Simulation summary

Q: What does PET-MAD-S 1.6 (machine-learned potential) give for TiTa2Ru4Al (space group P4/mmm)?
A: The bulk modulus is 182 GPa.

Q: What does DFT-PBEsol give for Al3GaS4Se2 (space group Cm)?
A: The bulk modulus is 29 GPa.

Task: estimate the DFT-PBEsol result for TaPd5Al4 (space group P4/mmm).
Answer: bulk modulus 183 GPa

Task: estimate the DFT (r2SCAN) result for CsRbPdH4 (space group I-4m2).
Answer: bulk modulus 13 GPa

Q: What does DFT-PBEsol give for NbV5CoRh (space group Pmm2)?
A: The bulk modulus is 226 GPa.

Task: estimate the MACE-MPA-0 (machine-learned potential) result for Sc4Tl3InSe8 (space group R-3m).
Answer: bulk modulus 38 GPa

Task: estimate the DFT-PBEsol result for TaMoN2 (space group P-3m1).
Answer: bulk modulus 365 GPa

Q: What does DFT (r2SCAN) give for BaCaZnIn (space group F-43m)?
A: The bulk modulus is 29 GPa.

Task: estimate the DFT-PBEsol result for IrGa4Al (space group I4/mcm).
Answer: bulk modulus 110 GPa

Task: estimate the PET-MAD-S 1.6 (machine-learned potential) result for Sc2ZnAl (space group P4/mmm).
Answer: bulk modulus 74 GPa

Q: What does DFT (r2SCAN) give for MgCd3HgSeTe4 (space group P1)?
A: The bulk modulus is 42 GPa.

Task: estimate the PET-OMat-S+D3(BJ) (machine-learned potential) result for HfSe2 (space group C2/m).
Answer: bulk modulus 33 GPa

Task: estimate the DFT-PBEsol result for CsRbV2N4 (space group F-43m).
Answer: bulk modulus 112 GPa

Q: What does DFT-PBEsol give for Pd7Te (space group Fm-3m)?
A: The bulk modulus is 184 GPa.

Task: estimate the DFT-PBEsol result for Cs2Rb2Cd4SbAs3 (space group I4mm).
Answer: bulk modulus 21 GPa

Task: estimate the MACE-MPA-0 (machine-learned potential) result for Ba4Cu2O4IClBr2 (space group Amm2).
Answer: bulk modulus 22 GPa